Computed values

vacancy-ordered double perovskite Rb2TiCl6 in Fm-3m, (111) surface, 5.9 Å film / WC / surface energy σ: 0.08 J m⁻²
WAl4 in I4/m, (110) surface, 4.6 Å film / BLYP (remark: doubtful: it includes the strain energy of another functional's geometry) / surface energy σ: 1.08 J m⁻²
AlCu in P4/mmm, No. 123, (110) surface, film thickness 7.9 Å / PBE (remark: doubtful: it includes the strain energy of another functional's geometry) / surface energy σ: 1.05 J m⁻²
TiNbO4 in I-4m2, No. 119, (100) surface, film thickness 5.9 Å / LDA (remark: doubtful: it includes the strain energy of another functional's geometry) / surface energy σ: 1.02 J m⁻²
Ga2NAs in R3m, No. 160, (11-20) surface, film thickness 7.1 Å / LDA (remark: doubtful: it includes the strain energy of another functional's geometry) / surface energy σ: 0.40 J m⁻²
Heusler Co2FeGe in Fm-3m, No. 225, (110) surface, film thickness 6.0 Å / PBEsol / surface energy σ: 1.94 J m⁻²
barium pernitride in C2/c, No. 15, (010) surface, film thickness 6.5 Å / PBEsol / surface energy σ: 0.62 J m⁻²
vacancy-ordered double perovskite cesium hexachlorotungstate(IV) in Fm-3m, No. 225, (111) surface, film thickness 18.3 Å / MACE-MPA-0 (machine-learned potential) / surface energy σ: 0.07 J m⁻²
LaNi2Si2 in I4/mmm, No. 139, (100) surface, film thickness 4.1 Å / r2SCAN (remark: doubtful: it includes the strain energy of another functional's geometry) / surface energy σ: 1.51 J m⁻²
CaC2-type lutetium dicarbide, (100) surface, film thickness 3.5 Å / PBEsol / surface energy σ: 1.22 J m⁻²
Mo2AsP in Pmc21, No. 26, (010) surface, film thickness 19.2 Å / PET-MAD-S 1.6 (machine-learned potential) / surface energy σ: 2.40 J m⁻²
zirconium dioxide in P42/nmc, No. 137, (100) surface, film thickness 3.6 Å / rigid-ion Morse (force field) (remark: doubtful) / surface energy σ: 2.15 J m⁻² [observed: ZrO2 (tetragonal, P42/nmc): mean surface energy = 0.9 J/m² (powder, nanostructure, surface enthalpy, nanocrystalline, area from XRD crystallite size, oxide melt solution calorimetry)]
zirconium silicon sulfide in P4/nmm, No. 129, (100) surface, film thickness 3.5 Å / PBE (remark: doubtful: it includes the strain energy of another functional's geometry) / surface energy σ: 1.01 J m⁻²
In2Te5 in I4/m, (100) surface, 4.0 Å film / PBE+D3(BJ) (remark: doubtful: it includes the strain energy of another functional's geometry) / surface energy σ: 0.51 J m⁻²
β-Nb2N in P-31m, (10-10) surface, 4.6 Å film / PET-OMAD-S (machine-learned potential) / surface energy σ: 2.54 J m⁻²
NaLiY2Se4 in C2/m, No. 12, (010) surface, film thickness 10.1 Å / MACE-MPA-0 (machine-learned potential) / surface energy σ: 0.72 J m⁻²
β-silicon nitride, (0001) surface, film thickness 4.4 Å / PET-OMAD-S+D3(BJ) (machine-learned potential) / surface energy σ: 3.30 J m⁻² [observed: Si3N4 (phase not stated): mean surface energy = 1.8 J/m² (clean powder)]
GeSiC2 in R3m, No. 160, (11-20) surface, film thickness 4.8 Å / PBE / surface energy σ: 1.70 J m⁻²
MnCoPdNi in Pmm2, (110) surface, 6.4 Å film / PET-OMat-S (machine-learned potential) / surface energy σ: 1.62 J m⁻²
HgCdSTe in P3m1, No. 156, (11-20) surface, film thickness 8.7 Å / PET-OMat-S (machine-learned potential) / surface energy σ: 0.09 J m⁻²
Sc4InN5 in C2/m, No. 12, (100) surface, film thickness 9.2 Å / PET-OMAD-S (machine-learned potential) / surface energy σ: 3.22 J m⁻²
K2PtC2 in P-3m1, No. 164, (11-20) surface, film thickness 12.7 Å / LDA (remark: doubtful: it includes the strain energy of another functional's geometry) / surface energy σ: 0.53 J m⁻²
D019 NbCo3, (0001) surface, film thickness 4.1 Å / PBEsol (remark: doubtful: it includes the strain energy of another functional's geometry) / surface energy σ: 2.89 J m⁻²
NiFe in Cmmm, No. 65, (010) surface, film thickness 5.4 Å / PET-OMat-S (machine-learned potential) / surface energy σ: 2.38 J m⁻²